Simulation summary

## Ca2Co2AgAuGe4 (space group No. 21)
PBEsol results
remark: not the ground state
energy of mixing from CaCoAuGe2 and CaCoAgGe2 in the I-4m2 structure: -0.772 meV/atom
Poisson's ratio (Hill average): 0.311
longitudinal speed of sound in a polycrystal: 4.427 km/s
transverse speed of sound in a polycrystal: 2.316 km/s
elastic Debye temperature: 295.3 K

## TaRu3Al2 (space group Cmmm)
PET-OMat-S (machine-learned potential) results
shear modulus (Hill average): 116.1 GPa
Young's modulus (Hill average): 296.0 GPa
Poisson's ratio (Hill average): 0.275
longitudinal speed of sound in a polycrystal: 6.014 km/s
transverse speed of sound in a polycrystal: 3.350 km/s
elastic Debye temperature: 456.5 K

## Y2Co2Te (space group P-6m2)
HSEsol results
theoretical band gap: 0.00 eV

## La2RuTe (space group No. 166)
PBEsol results
shear modulus (Hill average): 25.96 GPa
Young's modulus (Hill average): 68.61 GPa
elastic constant C11: 99.03 GPa
elastic constant C12: 42.72 GPa
elastic constant C13: 50.11 GPa
elastic constant C33: 92.52 GPa